Calculated properties

Si4 Y3 Zn2 [C2/m, no. 12] | PBEsol | mean density of states in a window of roughly ±0.2 eV centred on EF 0.311 states/eV per atom | VRH shear modulus G 73.52 GPa | VRH-averaged elastic modulus E 176.9 GPa | Poisson's ratio from the Hill-averaged bulk and shear moduli 0.203 | isotropic aggregate VP 6.243 km s⁻¹ | aggregate shear-wave velocity VS 3.811 km s⁻¹